Simulation summary

Formula & Symmetry & Functional & Volume [Å³/atom] \\
\hline
La3Ag4Zn4 & Immm & r2SCAN & 22 \\
ordered LiSn$_{0.5}$Si$_{0.5}$S$_2$ & Cm, no. 8 & r2SCAN & 21 \\
Cs10Te4Se & I4/m & r²SCAN+rVV10 & 56 \\
Hf$_2$Pd$_2$Ga$_3$ & C2/m, no. 12 & r2SCAN & 17 \\